At the PET-OMat-S (machine-learned potential) level, ordered Ba0.5Sr0.5HfO3 (No. 123) (+2.4% uniaxial strain along [110], other dimensions held) shows a strain energy per atom of 7.009 meV per atom and a uniaxial stress σ (positive in tension) of 6.571 GPa.

At the GFN1-xTB (tight binding) level, ordered AlP0.5As0.5 (No. 160) (-1% biaxial strain in the (0001) plane) shows a strain energy per atom of 2.025 meV per atom and a ⟨σ∥⟩ (tension positive) of -1.542 GPa.